First-principles data

[r²SCAN] monoclinic RuCa3O6 (P2_1/c, #14): largest transfer integral within the frontier d-band manifold = 0.098 eV, energy spread of the frontier d-orbital levels = 0.06 eV, bandwidth W of the frontier d states = 0.93 eV, effective lattice dimensionality set by the strong intersite hopping amplitudes = 3